Task: estimate the GGA-PBEsol result for a sheet of Ge4Te3S (remark: doubtful: it includes the strain energy of another functional's geometry).
Answer: ΔE_mix vs. isostructural 2D GeS and 2D GeTe 17.34 meV per atom

Task: estimate the GGA-PBE result for a sheet of Ge2TeS.
Answer: ΔE_mix vs. isostructural 2D GeS and 2D GeTe 20.02 meV per atom